Computed values

formula, space group, case, theory, remark, result
gas-phase dissociative electron attachment e⁻ + V(iPr)Cl3 → V(iPr)Cl2⁻ (rearranged) + Cl, -, -, B2GP-PLYP-D3(BJ)//ωB97X-D3(BJ), not checked against measurements; spin-contaminated, thermochemical threshold E_th(0 K) 1.34 eV
an isolated pair of neutral Ca and I atoms, -, "lowest electronic state found, classical scattering by the repulsive part of the potential, by centre-of-mass energy", scalar-relativistic PBE0, not checked against measurements, MTCS at 100 eV 5.10 Å²; MTCS at 300 eV 2.98 Å²; MTCS at 1000 eV 1.47 Å²; MTCS at 3000 eV 0.728 Å²
wurtzite-type AlN with Sc substituting 25% of the cations in c-axis-oriented columns, -, "no applied stress, Al36Sc12N48 supercell, polarization reversed uniformly by way of the layered hexagonal phase", GGA-PBEsol, not checked against measurements, "barrier height for polarization switching 100.3 meV per formula unit; ΔE(reversed − initial), same dopant site occupancy 0.0 meV per formula unit"
Co, P6_3/mmc, "randomly located carbon interstitial defects (C_i), 6.2 defects per 100 lattice sites, initialized ferromagnetically", r2SCAN on PBEsol geometries, this functional tends to overestimate metals' moments, DOS at E_F 0.76 states/(eV atom)